* tetragonal AuPrSb₂ (P4/nmm, no. 129): r2SCAN+rVV10 energy of formation -0.81 eV/atom
* tetragonal GaCo₂V₂Sb (I-42d, no. 122): r2SCAN+rVV10 bulk modulus 177 GPa
* rhombohedral Zn₁₁Au₆Na₂ (R-3m, no. 166): DFT (r2SCAN) net moment 0.00 μB/atom
* trigonal CoLiRb₂F₆ (P-3m1, no. 164): r2SCAN+U calculated band gap 3.86 eV
* kappa-Co3AlC (Pm-3m): DFT (r2SCAN) density 6.97 g/cm³, energy above competing phases 112 meV/atom, cohesive energy 5.18 eV/atom, states at Fermi level 0.35 per eV per atom
* tetragonal Mn₃BaO₄ (I-42m, no. 121): r2SCAN+U, by a search for non-collinear orders net moment with spins free to turn 1.60 μB per formula unit
* LiGeP (P63mc): hybrid DFT (HSE06) calculated band gap 0.76 eV
* hexagonal MnRaO₃ (P6₃/mmc, no. 194): r2SCAN+U calculated band gap 2.81 eV